First-principles data

Compound	Theory	Remark	log10 k_des (s⁻¹) at 200 °C	log10 k_des (s⁻¹) at 300 °C	log10 k_des (s⁻¹) at 400 °C
AlH(CH3)2(ads) on NiAl(100) with Al termination	detailed balance with unit sticking on rev-vdW-DF2	this method missed its lab check on binding energies; some starts fell apart, so it may be short-lived	-4.7	-0.8	1.9
SiF3CH3 on the Co/Si-terminated (110) surface of CoSi2	detailed balance with unit sticking on optB88-vdW//rev-vdW-DF2	the same calculation in rev-vdW-DF2 missed its lab check on binding energies	11.9	12.4	12.7